Simulation summary

Compound & Symmetry & System & Method & Remark & K$_{0}$ [GPa] \\
\hline
triclinic Sr$_{2}$Se$_{3}$ & P-1, No. 2 & - & LDA & - & 46 \\
cubic AgPd$_{4}$Sn & F-43m, No. 216 & lattice fixed to that of AgCu$_{4}$Sn & SevenNet-l3i5 (machine-learned potential) & - & 388 \\
monoclinic CaMg$_{5}$InGa & C2/c, No. 15 & - & r2SCAN & doubtful: the k-mesh, or the interpolation on it, may be too coarse & 39 \\
cubic Fe$_{4}$CoRh & F-43m, No. 216 & - & HSE06 & - & 156 \\
orthorhombic K$_{4}$Cu$_{2}$PSb & Amm2, No. 38 & - & PBEsol & - & 22 \\
monoclinic Pb$_{2}$MgSn$_{3}$S$_{6}$ & C2/m, No. 12 & - & PET-MAD-S 1.6 (machine-learned potential) & - & 36 \\
monoclinic SnTa$_{2}$Se$_{4}$ & C2/m, No. 12 & - & PET-OMat-S (machine-learned potential) & - & 55 \\
rhombohedral PdNi$_{2}$Si$_{4}$ & R-3m, No. 166 & - & MACE-MPA-0 (machine-learned potential) & - & 158 \\
BaAt2 & P-3m1 & - & r2SCAN+D3(BJ) & - & 10 \\
monoclinic Fe$_{2}$S$_{3}$ (iron(III) sulfide) & P2$_{1}$/m, No. 11 & - & PET-OMat-S (machine-learned potential) & - & 69 \\
monoclinic CsKLaBiS$_{4}$ & P2/m, No. 10 & - & PET-OMat-S+D3(BJ) (machine-learned potential) & - & 40 \\
tetragonal TiVSi & P4/nmm, No. 129 & - & MACE-MPA-0 (machine-learned potential) & doubtful: the cell is unstable against strain in DFT & 138 \\
orthorhombic Ga$_{6}$P$_{4}$SbAs & C222, No. 21 & - & r2SCAN & - & 78 \\
rhombohedral Ba$_{2}$BiAsO$_{6}$ & R-3, No. 148 & lattice fixed to that of Ba$_{2}$BiSbO$_{6}$ & MACE-MPA-0 (machine-learned potential) & - & 79 \\
tetragonal La$_{2}$Rh$_{4}$PdBi$_{3}$ & P-4m2, No. 115 & - & MACE-MPA-0 (machine-learned potential) & - & 89 \\
K2SrNb2O7 & I4/mmm & - & PBEsol & - & 103 \\